Calculated properties

## La₃NiRh₆Pt₂ (R-3m)
r²SCAN results
calculated E_g (with SOC): 0.00 eV

## Sc₆BiSb₂As₃ (C2/m)
HSE06 results
calculated E_g (with SOC): 0.00 eV

## Mg3Pd2Sn3 (Cmcm)
r²SCAN results
calculated E_g (with SOC): 0.00 eV

## TaNbNi₆ (Pmm2)
r²SCAN results
calculated E_g (with SOC): 0.00 eV

## Ti₂NiPt₂CuZn₂ (P-4m2)
r²SCAN results
calculated E_g (with SOC): 0.00 eV

## Rb₄U₃SnS₁₂ (Im-3m)
HSE06 results
calculated E_g (with SOC): 0.68 eV

## Li₃Ba₂GaBi₄ (P-4m2)
HSE06 results
calculated E_g (with SOC): 0.00 eV

## Pd₅Sb (Cmmm)
r²SCAN results
calculated E_g (with SOC): 0.00 eV

## Fe3Pd6Pt (P21/m)
r²SCAN results
calculated E_g (with SOC): 0.00 eV

## Sr2Rh4BiSb3 (P-4m2)
r²SCAN results
calculated E_g (with SOC): 0.00 eV

## SrSb2 (Cmm2)
r2SCAN+rVV10 results
calculated E_g (with SOC): 0.00 eV

## NiAgSb₄ (P2₁/c)
r²SCAN results
calculated E_g (with SOC): 0.00 eV

## YAu₈ (I4/mmm)
r²SCAN results
calculated E_g (with SOC): 0.00 eV

## Tl₃BiPo (P2₁/m)
HSE06 results
calculated E_g (with SOC): 0.00 eV

## Mg3Rh4Sn (R-3m)
r²SCAN results
calculated E_g (with SOC): 0.00 eV

## Nb₃W₂B₆ (Cmmm)
r²SCAN results
calculated E_g (with SOC): 0.00 eV